At the r²SCAN level, Nb₃Pd₂Rh₃ (space group Pmmm) shows an ε′(633 nm) of -6.3 and an imaginary dielectric function ε2(633 nm) of 39.